We ran ωB97M-V//ωB97X-D3(BJ) on the gas-phase dissociation Ag(Me-amd)⁻ (rearranged) → Ag⁻ + Me-amd (Me-amd: N,N'-dimethylacetamidinato) (remark: not checked against measurements) and found that its reaction energy for dissociation at 0 K is 1.76 eV.